First-principles data

harmonic transition-state theory on RPBE//rev-vdW-DF2 predicts that the surface reaction CH3C(C)CHC(CH)CH3_ads → CH3C(C)CHC(C)CH3_ads + H_ads on single-crystal Ru(0001) has a log10 of the rate constant of the forward reaction in s⁻¹ at 200 °C of 12.2, a log10 of the rate constant of the forward reaction in s⁻¹ at 300 °C of 12.4, a log10 of the rate constant of the forward reaction in s⁻¹ at 400 °C of 12.6 and a log10 kb (s⁻¹ per site, unit coverages) at 300 °C of 8.0.